{"compound": "(11-20)-oriented W2CO surface", "space_group": "#156", "system": "slab thickness = 5.9 Å", "method": "DFT (PBEsol)", "surface formation energy [J/m2]": 1.29}
{"compound": "(110)-oriented ZrCrRu2 surface", "space_group": "#123", "system": "slab thickness = 4.5 Å", "method": "RPBE", "remark": "doubtful: it includes the strain energy of another functional's geometry", "surface formation energy [J/m2]": 1.82}
{"compound": "RuFe2Ni", "space_group": "P4/mmm", "system": "(110) surface, 8.4 Å film", "method": "MACE-MPA-0 (machine-learned potential)", "surface formation energy [J/m2]": 2.00}
{"compound": "(100)-oriented LiGaSSe surface", "space_group": "#31", "system": "slab thickness = 3.9 Å", "method": "DFT (PBEsol)", "surface formation energy [J/m2]": 0.27}
{"compound": "(11-20)-oriented In2AlP2As surface", "space_group": "#156", "system": "slab thickness = 4.2 Å", "method": "PET-OMat-S (machine-learned potential)", "surface formation energy [J/m2]": 0.50}
{"compound": "LiBGeO4", "space_group": "I-4", "system": "(100) surface, 11.4 Å film", "method": "r2SCAN meta-GGA", "remark": "doubtful: it includes the strain energy of another functional's geometry", "surface formation energy [J/m2]": 1.61}
{"compound": "pyrite-type PtBi2", "space_group": "Pa-3", "system": "(001) surface, 6.7 Å film", "method": "PET-OMat-S (machine-learned potential)", "surface formation energy [J/m2]": 0.46}
{"compound": "(11-20)-oriented ordered Cd0.5Hg0.5Te surface", "space_group": "#156", "system": "slab thickness = 6.9 Å", "method": "DFT (PBEsol)", "surface formation energy [J/m2]": 0.20}
{"compound": "(110)-oriented Sc2GaAlN4 surface", "space_group": "#123", "system": "slab thickness = 10.8 Å", "method": "DFT (PBE)", "remark": "doubtful: it includes the strain energy of another functional's geometry", "surface formation energy [J/m2]": 0.83}
{"compound": "(10-10)-oriented TiNb3Ru6Al2 surface", "space_group": "#164", "system": "slab thickness = 3.8 Å", "method": "PET-OMat-S (machine-learned potential)", "surface formation energy [J/m2]": 2.56}
{"compound": "(001)-oriented MgPb surface", "space_group": "#51", "system": "slab thickness = 5.3 Å", "method": "DFT (PBE)", "remark": "doubtful: it includes the strain energy of another functional's geometry", "surface formation energy [J/m2]": 0.35}
{"compound": "WMoSi4", "space_group": "Cmmm", "system": "(010) surface, 15.7 Å film", "method": "DFT (PBE)", "surface formation energy [J/m2]": 2.40}
{"compound": "chalcopyrite CuInSe2", "space_group": "I-42d", "system": "(110) surface, 6.1 Å film", "method": "DFT-LDA", "remark": "doubtful: it includes the strain energy of another functional's geometry", "surface formation energy [J/m2]": 0.50}
{"compound": "(010)-oriented CaBAs surface", "space_group": "#12", "system": "slab thickness = 7.1 Å", "method": "DFT (PBEsol)", "remark": "doubtful: the cells may differ in a second way, such as a distortion that only some of them made, so their differences needn't come from the stated change", "surface formation energy [J/m2]": -0.99}
{"compound": "rock-salt SnSe", "space_group": "Fm-3m", "system": "(110) surface, 10.5 Å film", "method": "DFT (PBEsol)", "surface formation energy [J/m2]": 0.47}
{"compound": "(010)-oriented CoCuGaAs surface", "space_group": "#31", "system": "slab thickness = 17.3 Å", "method": "DFT (PBEsol)", "remark": "doubtful: it includes the strain energy of another functional's geometry", "surface formation energy [J/m2]": 1.79}
{"compound": "(10-10)-oriented InBi surface", "space_group": "#194", "system": "slab thickness = 3.6 Å", "method": "DFT-LDA", "remark": "doubtful: it includes the strain energy of another functional's geometry", "surface formation energy [J/m2]": 0.45}
{"compound": "(010)-oriented Sn3SeTe2 surface", "space_group": "#12", "system": "slab thickness = 19.7 Å", "method": "MACE-MPA-0 (machine-learned potential)", "surface formation energy [J/m2]": 0.24}
{"compound": "(010)-oriented C54-TiSi2 surface", "system": "slab thickness = 10.3 Å", "method": "DFT (PBE)", "surface formation energy [J/m2]": 1.90}
{"compound": "(11-20)-oriented CoPdNi surface", "space_group": "#156", "system": "slab thickness = 5.2 Å", "method": "DFT (PBEsol)", "surface formation energy [J/m2]": 2.19}
{"compound": "(001)-oriented W2MoSi6 surface", "space_group": "#21", "system": "slab thickness = 19.8 Å", "method": "r2SCAN+rVV10", "remark": "doubtful: it includes the strain energy of another functional's geometry", "surface formation energy [J/m2]": 2.41}
{"compound": "Zr2PtNi", "space_group": "Amm2", "system": "(010) surface, 6.7 Å film", "method": "DFT (PBEsol)", "surface formation energy [J/m2]": 1.99}
{"compound": "(11-20)-oriented ordered Ga0.5Al0.5N surface", "space_group": "#160", "system": "slab thickness = 4.7 Å", "method": "DFT (PBEsol)", "surface formation energy [J/m2]": 2.27}
{"compound": "(001)-oriented PbSn surface", "space_group": "#51", "system": "slab thickness = 13.4 Å", "method": "PET-OMat-S (machine-learned potential)", "surface formation energy [J/m2]": 0.49}